DFT results

## Co₂NiB (space group C2, no. 5), point defect Fe_Ni, substituted fraction x = 1/8
r2SCAN results
remark: doubtful
substitutional energy: -0.08 eV

## In4Au3SnBi (space group P3m1), Ga substituting for In (site 4 of 4), 1 in 16
r2SCAN+SOC results
electronic density of states near the Fermi level (within about 0.4 eV): 0.338 states/eV per atom

## CoPt₂Pd₂ (space group I4/mmm, no. 139)
PBEsol results
bulk modulus K: 237 GPa

## TlSbF₆ (space group C2/m, no. 12), (100)-oriented surface, 11.4-Å-thick slab
HSE06 results
electron affinity (EA): 3.78 eV